Simulation summary

formula & symmetry & case & theory & remark & highest zone-center phonon [cm-1] \\
\hline
Ag3In & P-3m1, trigonal & ε_biax = -1.2% in the (0001) plane & DFT-LDA & without LO-TO splitting & 193 \\
SnSi11 & R3, rhombohedral & - & GFN1-xTB (tight binding) & without LO-TO splitting & 461 \\